Calculated properties

crystal & symmetry & case & method & remark & result & measured \\
\hline
Sc3Sb2AsSe3Te6 & - & sheet & PW91 & doubtful: it includes the strain energy of another functional's geometry & energy of formation -0.7 eV/atom & - \\
FeMnGe₂ (100) & P2₁, no. 4 & film 4.6 angstroms in thickness & DFT (LDA) & - & density of states within about 0.2 eV of the Fermi level 0.718 states/eV per atom; spin polarisation near the Fermi level -41.79 %; largest spin moment on one atom 3.030 μB & - \\
Ta₂O₅ (tantalum pentoxide) & Cmmm, no. 65 & (010)-oriented surface, film 13.0 angstroms in thickness & CHGNet 0.3.0 (machine-learned potential) & - & surface energy 0.5 J/m2 & - \\
Fe & Fm-3m & (111) surface, 9.8 Å film & DFT-PBEsol & doubtful & surface energy 3.1 J/m2 & Fe (phase not stated): mean surface energy = 1.95 J/m² (crystal-vapour) \\